Calculated properties

1. gas-phase dissociative ionization e⁻ + GeEtCl → GeCl⁺ + C2H5 + 2 e⁻: ωB97M-V//ωB97X-D3(BJ) (remark: not checked against measurements) thermochemical onset at 0 K 9.84 eV
2. Si(100)-(2×1) with H-Si-Si-H surface dimers (one H per dimer atom), inhibitor layer of acetylacetone (enol) (bound by Hacac + H* → C5H7O2* + H2), A = 1.18 nm² per cell: ωB97M-V//r²SCAN+rVV10 (remark: r2SCAN+rVV10 missed its lab check on layers' densities and losses; this layer may not form) ΔE$_{rxn}$ per added molecule, 0 → 0.8 nm⁻² -0.39 eV, ΔE$_{rxn}$ per added molecule, 0.8 → 1.7 nm⁻² -0.36 eV, ΔE$_{rxn}$ per added molecule, 1.7 → 2.5 nm⁻² -0.65 eV, ΔE$_{rxn}$ per added molecule, 2.5 → 3.4 nm⁻² -0.35 eV, ΔE$_{rxn}$ per added molecule, 3.4 → 4.2 nm⁻² 0.23 eV